Simulation summary

[DFT-PBEsol] Cu2PtPd [P4/mmm, no. 123]: calculated VBM–CBM gap = 0.00 eV
[HSE12s] Ga2Pt2ScCa [P-3m1, no. 164]: calculated VBM–CBM gap = 0.00 eV
[DFT-HSE06] Pd4Pt [I4/m, no. 87], (110)-oriented surface, 13.0 Å film: calculated VBM–CBM gap = 0.00 eV
[HISS+SOC] HfIn2O5 [Cmcm, no. 63]: calculated VBM–CBM gap = 4.97 eV